Within r2SCAN+rVV10, orthorhombic ScSbTe$_{3}$ (space group #62) is found to have an occupied Te 5s band centre relative to the VBM of -10.85 eV, a n(Te 5p) per atom summed over filled states of 4.5 and an occupied Te 5p band centre relative to the VBM of -2.36 eV.
Cs2Tl2HgSe4 (space group P-1) was studied in r2SCAN+rVV10, where its average Cs Bader charge equals 0.78 e, its average Tl Bader charge equals 0.43 e, its average Hg Bader charge equals 0.28 e and its average Se Bader charge equals -0.67 e.
orthorhombic BaRhGe$_{2}$ (space group #63) was studied in r²SCAN, where its Drude plasma frequency equals 3.92 eV, its rms electron group velocity at E$_{F}$ equals 5.13 ×10⁵ m/s, its resistivity–mean free path product (ρλ) equals 16.9 ×10⁻¹⁶ Ω m², its minimum plasma energy ħω_p equals 2.40 eV, its maximum plasma energy ħω_p equals 5.31 eV and its resistivity scaling figure of merit ρλ for the best axis equals 9.15 ×10⁻¹⁶ Ω m².
tetragonal Ti$_{2}$FeCoIr$_{2}$Ga$_{2}$ (space group #115) was studied in r²SCAN, where its n(Ir 5d) per atom summed over filled states equals 8.0, its DOS-weighted average of E − E$_{F}$ over occupied Ir 5d states equals -3.73 eV, its n(Ga 4s) per atom summed over filled states equals 1.2, its DOS-weighted average of E − E$_{F}$ over occupied Ga 4s states equals -8.06 eV, its n(Ga 4p) per atom summed over filled states equals 2.6 and its DOS-weighted average of E − E$_{F}$ over occupied Ga 4p states equals -4.21 eV.
monoclinic Ag$_{8}$Au$_{2}$Ga (space group #12) was studied in r²SCAN, where its ρλ figure of merit along the worst transport axis equals 12.2 ×10⁻¹⁶ Ω m².
Within r²SCAN, Hf2Co3Ga4 (space group Fmmm) is found to have a density of states at the Fermi level of 0.53 per eV per atom.
Within r²SCAN, monoclinic Tl$_{2}$OsCl$_{2}$F$_{4}$ (space group #12) is found to have a m$_{h}$* normal to the bc plane of 25 m0.
tetragonal Ti$_{8}$Nb (space group #139) was studied in r²SCAN, where its reflectivity at 450 nm equals 51 %, its reflectivity at 550 nm equals 51 %, its reflectivity at 633 nm equals 55 % and its reflectivity at 650 nm equals 56 %.